Calculated properties

[r2SCAN meta-GGA] a-InGaZnO₄, O atom (neighbours Zn at 1.89 Å (which has 4 O), Zn at 1.94 Å (3 O), In at 2.05 Å (4 O), Zn at 2.33 Å (5 O); 3.89 Å from the defect) at an O vacancy holding one H (charge -1; as H on metal; the missing O was bonded to 1 In and 3 Zn; nearest metals In at 1.4 Å, Zn at 2.2 Å, Zn at 2.4 Å, Zn at 3.0 Å and In at 3.2 Å) (remark: not checked against measurements; a learned potential made the glass; metals trap two of the electrons, and in HSE06 such forms are almost never as stable as charge +1; includes a lasting rearrangement of the glass; without the cell's charged background, about 0.2 eV higher per unit of positive charge; with the core hole its sign may differ): initial-state O 1s binding-energy shift (relative to its element's mean in the defect-free film) = -0.67 eV, initial-state O 1s binding-energy shift (relative to the same atom without the defect) = -0.78 eV